{"formula": "an extra Cu atom in amorphous Ta3N5", "case": "charge +2, mean over cells", "xc": "PBEsol on r2SCAN geometries", "remark": "not checked against measurements; a learned potential made the glass; charge or spin leaves the guest in some cells", "energy barrier to migrate 10 Å from the most stable site [eV]": 1.53}
{"formula": "a-InGaZnO (In:Ga:Zn = 3:1:2)", "case": "O atom (bonded to 2 In and 2 Zn at 1.90 to 2.29 Å), quenched sample no. 1, free of defects", "xc": "HSE06 on r2SCAN geometries", "remark": "such values missed their lab check; a learned potential made the glass", "¹⁷O quadrupolar coupling constant C_Q [MHz]": -2.63}
{"formula": "4H-SiC", "sg": "P6_3mc", "case": "V(C)–V(Si) complex, 4H polytype, charge -1, spin 1/2, on the quasi-cubic site of C and the quasi-cubic site of Si, about Cs symmetry, nucleus: Si with 4 C at 1.78 to 1.91 Å, 3.69 Å from the atom with the most spin, mean of 2 alike", "xc": "DD-PBE0 on HSE06 geometries", "remark": "the isotropic part lacks core polarization", "²⁹Si isotropic hf coupling (Axx + Ayy + Azz)/3 [MHz]": 5.21, "silicon-29 dipolar hyperfine coupling constant (A∥ − A_iso)/2 [MHz]": -0.24}
{"formula": "rutile GeO2", "sg": "P4_2/mnm", "case": "N(i) defect, lowest-energy structure on the migration pathway", "xc": "r²SCAN", "remark": "not checked against measurements", "defect relaxation volume in charge state +1 at EF = E_VBM [Å³]": 12.1, "relaxation volume in charge state +1 with the Fermi level at the conduction band minimum [Å³]": 20.3}
{"formula": "monoclinic HfO2", "case": "Sn(Hf) defect, total spin moment of 0 μB in the 0 charge state and 1 μB in the -1 charge state", "xc": "HISS", "remark": "one charge is never the lowest (negative U); such values missed their lab check", "ΔE_rel at q = 0, initial geometry q = -1 [eV]": 1.56, "Huang–Rhys factor S for relaxation in charge state 0 from the geometry of charge state -1": 28, "effective phonon energy at charge 0, 0/-1 configuration coordinate [meV]": 52, "effective phonon energy at charge -1, 0/-1 configuration coordinate [meV]": 42}
{"formula": "the reaction Ir(CH2CHCHCH2)Cp(g) + 81/8 O2(g) → Ir(s) + 9 CO2(g) + 13/4 H2(g) + 9/4 H2O(g)", "xc": "optB88-vdW//rev-vdW-DF2", "remark": "this method missed its lab check, putting depositions too far uphill", "electronic reaction energy ΔEr [eV]": -42.85, "thermodynamic driving force as ΔG of reaction at 200 °C, each gas at 1 bar [eV]": -44.85, "thermodynamic driving force as ΔG of reaction at 300 °C, each gas at 1 bar [eV]": -45.21, "thermodynamic driving force as ΔG of reaction at 400 °C, each gas at 1 bar [eV]": -45.59}
{"formula": "amorphous InGaZnO4 with 6.9 OH groups/nm²", "case": "O atom (bonded to Mo, and to Zn of the surface) of intact adsorbed MoO2Cl2, areal coverage of 0.86 per square nanometer", "xc": "r2SCAN ΔSCF on r2SCAN+rVV10 geometries", "remark": "its lab check passed, but had no case like this; one small patch, and a learned potential made the glass; the surface is metastable, as it has a lower form; partly dissociated, with a bond stretched by over 18%; at best metastable, as a reacted form is lower; a bond of the surface opens", "BE(O 1s) relative to E_vac of the surface prior to adsorption (single-line experimental calibration) [eV]": 535.84, "O 1s core-level shift with respect to the substrate line [eV]": 1.30, "initial-state contribution to the O 1s core-level shift relative to the substrate peak [eV]": 1.41, "O 1s final-state shift vs. the substrate line [eV]": -0.11}
{"formula": "substrate-free film of 16 cation planes cut parallel to (210) from a halite-type MgO crystal (Fm-3m)", "case": "4 adsorbed H2O per face in a 2×1 cell (39 Å²)", "xc": "r2SCAN+rVV10", "remark": "not checked against measurements; sensitive to the arrangement of H", "absolute vacuum-level difference between the two surfaces [eV]": 0.00, "ΔIP vs. bare film (bulk VBM reference, mean of both surfaces) [eV]": -1.48}